GGA-PBEsol predicts that tetragonal Cd3Be2SSe4 [No. 119] (-3% biaxial strain parallel to (001)) has a strain energy per atom of 9.739 meV atom⁻¹ and a mean in-plane stress (negative in compression) of -2.285 GPa.

PBEsol+DMFT predicts that tetragonal CuFe2Cr [No. 139] has a maximum long-time d-shell magnetic moment in the paramagnetic phase of 1.116 Bohr magnetons, a largest equal-time local magnetic moment of any d shell of 2.128 Bohr magnetons and a quasiparticle mass enhancement of 2.502.

GGA-PBEsol predicts that monoclinic HgAg2SiSe3Te [No. 8] (-1.5% biaxial strain parallel to (010)) has a strain energy per atom of 2.686 meV atom⁻¹ and a mean in-plane stress (negative in compression) of -1.068 GPa.

r²SCAN+rVV10 gives rhombohedral WTe3Se8 [No. 166] a calculated electronic band gap of 0.00 eV.

r²SCAN gives monoclinic Nb10Ta [No. 12] ((001) plane strained biaxially by +1.5%, remaining dimensions unchanged) a ⟨dNN⟩ of 2.876 Å, a minimum first-shell distance around Nb of 2.869 Å and a longest Nb–neighbour distance in the first coordination sphere of 2.907 Å.

HSE gives PtRu8 [I4/mmm] a calculated electronic band gap of 0.00 eV.

HSE gives monoclinic BeAs2 [No. 15] (-0.8% biaxial strain parallel to (001)) a calculated Eg^dir of 1.102 eV, an orientationally averaged effective hole mass (harmonic average) of 0.216 m0, a strain energy per atom of 1.269 meV atom⁻¹ and a mean in-plane stress (negative in compression) of -1.266 GPa.

r²SCAN predicts that Ga7AlTe3Se5 [P3m1] (remark: doubtful: it includes the strain energy of another functional's geometry) has a heat of formation of -0.59 eV atom⁻¹.